DFT results

In2GaAlO6 (Cm), -1% biaxial strain in the (001) plane | GGA-PBEsol | distance from In to its farthest first-shell neighbor 2.486 Å | (001) out-of-plane strain 0.545 %
Ga$_{2}$InP$_{2}$As (Imm2, orthorhombic), -1.6% uniaxial strain along [100] | GGA-PBEsol | distance from In to its farthest first-shell neighbor 2.580 Å | mean ε$_{trans}$ 0.379 %
Au$_{2}$CuInSn$_{4}$ (P2/m, monoclinic), +0.75% uniaxial strain along [100] | r²SCAN | distance from In to its farthest first-shell neighbor 3.208 Å | mean ε$_{trans}$ -0.260 %
In$_{2}$GaBi$_{3}$ (C222, orthorhombic), -0.8% biaxial strain in the (100) plane | GGA-PBEsol | distance from In to its farthest first-shell neighbor 3.792 Å | (100) out-of-plane strain 0.759 %
GaIn$_{2}$As$_{3}$ (Cmcm, orthorhombic), at 1 GPa | GGA-PBEsol | distance from In to its farthest first-shell neighbor 2.830 Å | relative change in volume ΔV/V$_{0}$ -1.757 %
InGaN$_{2}$ (Cm, monoclinic), +1.6% uniaxial strain along [100] | GGA-PBE | distance from In to its farthest first-shell neighbor 2.203 Å | mean ε$_{trans}$ -0.423 %
Zr$_{4}$Co$_{2}$In$_{5}$ (P2/m, monoclinic), -1.5% biaxial strain in the (001) plane | GGA-PBEsol | distance from In to its farthest first-shell neighbor 3.355 Å | (001) out-of-plane strain 1.171 %
In$_{3}$GaAl$_{2}$Sb$_{6}$ (Cm, monoclinic), +1.2% uniaxial strain along [100] | GGA-PBEsol | distance from In to its farthest first-shell neighbor 2.836 Å | mean ε$_{trans}$ -0.275 %
AuAg$_{9}$In$_{2}$ (Cmmm, orthorhombic), at 3 GPa | r²SCAN | distance from In to its farthest first-shell neighbor 2.971 Å | relative change in volume ΔV/V$_{0}$ -2.757 %
Ag$_{3}$CuIn$_{4}$ (Pmm2, orthorhombic), +1.5% biaxial strain in the (001) plane | r²SCAN | distance from In to its farthest first-shell neighbor 3.314 Å | (001) out-of-plane strain -2.892 %
In$_{4}$PAs$_{2}$Sb (Pmm2, orthorhombic), -1.2% biaxial strain in the (001) plane | GGA-PBEsol | distance from In to its farthest first-shell neighbor 2.790 Å | (001) out-of-plane strain 1.328 %
Cu2InGaO4 (P2/m), -2% uniaxial strain along [100] | DFT-LDA | distance from In to its farthest first-shell neighbor 2.142 Å | mean ε$_{trans}$ 0.540 %
Y2ScInN4 (Cm), +1% biaxial strain in the (001) plane | GGA-PBEsol | distance from In to its farthest first-shell neighbor 2.497 Å | (001) out-of-plane strain -0.777 %
In$_{4}$Al$_{4}$As$_{7}$Sb (Pm, monoclinic), +0.5% biaxial strain in the (001) plane | GGA-PBE | distance from In to its farthest first-shell neighbor 2.818 Å | (001) out-of-plane strain -0.522 %
InAl$_{2}$N$_{3}$ (Cmc2$_{1}$, orthorhombic), +1.5% uniaxial strain along [001] | r²SCAN | distance from In to its farthest first-shell neighbor 2.160 Å | mean ε$_{trans}$ -0.314 %
In$_{2}$B$_{4}$N$_{3}$P$_{3}$ (Amm2, orthorhombic) | PBE+D3(BJ) | distance from In to its farthest first-shell neighbor 2.211 Å